| Crystal | Space group | Case | Functional | net magnetization [Bohr magnetons per atom] |
|---|---|---|---|---|
| tetragonal Mn2FeAl3 | P4/mmm, #123 | - | PBEsol | 0.69 |
| cubic ZrRuFeSn | F-43m, #216 | (110) slab, d_slab = 11.1 Å | vdW-DF-cx | 0.17 |
| Ni5Si | - | (010)-oriented film, slab thickness of about 11 Å | HSE06 | 0.50 |
| monoclinic RbCaVI2Cl4 | C2, #5 | - | PBEsol | 0.22 |